Simulation summary

Within r2SCAN+rVV10 with HSE06 band edges, Zr on Sb's site in orthorhombic Sb2Se3 (Pnma) (on the 4c site with 5 Se neighbours at a mean 2.84 Å, with the pure elements as reservoirs) (remark: not checked against measurements) is found to have a formation energy with Fermi level in mid gap of -3.10 eV and a most stable charge with Fermi level in mid gap of 1 e. the surface reaction SiH3Cl_ad → SiH3_ad + Cl_ad on Si-terminated NbSi2(10-12) in the presence of 6.5 coadsorbed Br per nm² (slab cell with a surface area of 1.53 nm²) was studied in harmonic transition-state theory on optB88-vdW//rev-vdW-DF2 (remark: the same calculation in rev-vdW-DF2 missed its lab check on clean surfaces' barriers; the surface itself rearranges; only an estimate, as no saddle converged), where its log10 of the forward rate constant in s⁻¹ (200 °C) equals -1.2, its log10 of the forward rate constant in s⁻¹ (300 °C) equals 0.9, its log10 of the forward rate constant in s⁻¹ (400 °C) equals 2.3, its log10 of the backward rate constant in s⁻¹ (300 °C, per site at unit coverages) equals 4.4 and its log10 of the reaction probability per collision from the gas (300 °C, if the layer doesn't block it) equals -11.4. Within r2SCAN, Be_Ga at the Ga core of the Lomer edge dislocation in GaAs (F-43m, No. 216) (Burgers vector 1/2⟨110⟩, line along ⟨110⟩, glide plane (001), core structure: 5/7 ring, one defect per 16.0 Å of line) (remark: not checked against measurements; includes the potential of a charged line, which depends on the cell; the crystal between the cell's cores is strongly sheared) is found to have a transition level above the bulk valence band (+1/-1, at the core) of 0.30 eV. Within PBEsol at r2SCAN's lattice, Si on Y's site next to interstitial O in cubic Y2O3 (Ia-3) (charge -1, C1 symmetry) is found to have a mean distance from Si to 4 O neighbours (for the defect's Si) of 1.659 Å and a bond length O-Si (the shortest at the defect) of 1.639 Å. An O atom (bonded to 1 In and 2 Ga; 2.41 Å from the defect) at an O vacancy with two H 3.5 and 4.1 Å away (charge 0; as two H on metals; the missing O was bonded to 1 In and 2 Ga; the metals nearest to the vacant site are Ga at 2.0 Å, In at 2.0 Å, Ga at 2.3 Å, In at 3.0 Å and In at 3.5 Å) in amorphous indium gallium oxide with an atomic In:Ga ratio of 1:2 was studied in r2SCAN (remark: not checked against measurements; a learned potential made the glass; with the core hole its sign may differ), where its initial-state O 1s binding-energy shift (relative to its element's mean in the defect-free film) equals 0.24 eV and its initial-state O 1s binding-energy shift (relative to the same atom without the defect) equals -0.11 eV. Within LC-ωPBE-D3(BJ)/SMD//B3LYP-D4, Si–O bond cleavage in Si(OSiH3)3-OSiH3 (SiO2 cluster model) by OH⁻ and N(CH3)4⁺ in aqueous solution (1 M pre-complexed etchant, +3 explicit H2O, associative route) (remark: this method missed its lab check) is found to have a Gibbs energy of the reactant complex relative to the separated reactants (25 °C) of 29.0 kJ/mol, a Gibbs energy of the first transition state relative to the separated reactants (Si-O forms, 25 °C) of 53.2 kJ/mol, a Gibbs energy of the intermediate relative to the separated reactants (adduct, 25 °C) of -0.2 kJ/mol, a Gibbs energy of the second transition state relative to the separated reactants (Si-O breaks, 25 °C) of 30.3 kJ/mol and a Gibbs energy of the product complex relative to the separated reactants (25 °C) of -19.4 kJ/mol. One P atom captured by the N monovacancy in TiAlN2 (I41/amd, No. 141) (P at N vacancy, 3 Al and 3 Ti neighbours, vacancy formation included, P from PH3 releasing H2, elemental N reference) was studied in r2SCAN (remark: not checked against measurements), where its solution energy (without zero-point energy) equals 5.46 eV and its solution energy (with zero-point energy) equals 5.31 eV. Within one-shot HSE06 on r2SCAN+rVV10 orbitals and geometries, a freestanding (110)-oriented rutile TiO2 (P42/mnm) film 6 cation layers thick (2×1 cell, bare, 1 Ba and 1 V_O per 38 Å² cell with Ba substituted for Ti, dopants in the middle layers) (remark: not checked against measurements; the k-mesh can miss a band edge) is found to have an ionisation energy (face with the higher vacuum level) of 8.46 eV and an ionisation energy (face with the lower vacuum level) of 7.80 eV.